Y₂ScN₃ (space group P3̄m1) by Boltzmann equation in the hybrid HSE06 => relative coherence contribution to the lattice thermal conductivity at 300 K (HSE06) 4.00 %, κ_L anisotropy (max/min) at 300 K from the HSE06 phonon BTE 1.06, lowest principal lattice thermal conductivity (LTC) at 300 K from an HSE06 phonon BTE calculation 11.97 W/(m K), average frequency-normalised phonon broadening at 300 K at the HSE06 level 2.0 %, orientationally averaged κ_ph at T = 300 K from the BTE with HSE06 force constants 12.48 W/(m K)
AgNi₂TeO₆ (space group P1) by Boltzmann equation in the hybrid HSE06 => relative coherence contribution to the lattice thermal conductivity at 300 K (HSE06) 4.00 %, average frequency-normalised phonon broadening at 300 K at the HSE06 level 2.2 %